First-principles data

amorphous HfO2 surface bearing 6.7 OH groups per nm², reaction O-H* + MoCp2H2 → O-MoH2(C5H5)* + CpH (MoCp2H2 = bis(cyclopentadienyl)dihydridomolybdenum), surface cell area 1.19 nm² / HSE06-D3(BJ)//r2SCAN+rVV10 (remark: r2SCAN+rVV10 missed its lab check on barriers; one patch of a glass that a learned potential made) / surface reaction barrier starting from the adsorbed state 2.30 eV / transition-state level, with the zero of energy at the separated reactants 0.69 eV
(101)-oriented α-cristobalite SiO2 capped with 4.9 NH2 per nm² of surface, reaction N-H* + Hf(MeCp)2Me(OMe) → N-Hf(MeCp)2(OMe)* + CH4 (Hf(MeCp)2Me(OMe) = methoxo(methyl)bis(methylcyclopentadienyl)hafnium), surface cell area 1.63 nm² / optB88-vdW//r2SCAN+rVV10 (remark: r2SCAN+rVV10 missed its lab check on barriers; the slab has a lower form; the surface is metastable, as it has a lower form) / surface reaction barrier starting from the adsorbed state 1.39 eV / transition-state level, with the zero of energy at the separated reactants 0.24 eV
clean TiN (100) facet, reaction [C2H5S]* + MoCl5 → Cl* + [C2H5S]MoCl4* at a full inhibitor layer of diethyl disulfide (bound by Et2S2 → 2 C2H5S*; 2.8 per nm²), less one molecule per cell,, at a gas pressure of 10 Pa, in a 1.78 nm² simulation cell / transition-state theory on optB88-vdW//r2SCAN+rVV10 (remark: not checked against measurements; from a constrained structure, not a true saddle; in the adsorbed product the ligand only bridges to the surface; with estimated vibrations) / log10(k_−1/s⁻¹) for the reverse step at 400 °C 11.7
Ru(0001) (clean surface), bis(ethylcyclopentadienyl)ruthenium adsorbed on a full inhibitor layer of chlorotrimethylsilane (bound by SiMe3Cl → SiC3H8Cl* + ½ H2; 2.5 per nm²), less one molecule per cell,, surface cell area 1.57 nm² / transition-state theory on r2SCAN+rVV10 (remark: not checked against measurements; a better pose may have been missed; the inhibitors move aside, over an unknown barrier; with estimated vibrations) / Arrhenius activation energy of molecular desorption at 250 °C 0.74 eV / log10 of the prefactor of molecular desorption in s⁻¹ at 250 °C 18.5 / log10 of the molecular desorption rate constant in s⁻¹ at 150 °C 9.7 / log10 of the molecular desorption rate constant in s⁻¹ at 250 °C 11.4 / log10 of the molecular desorption rate constant in s⁻¹ at 350 °C 12.5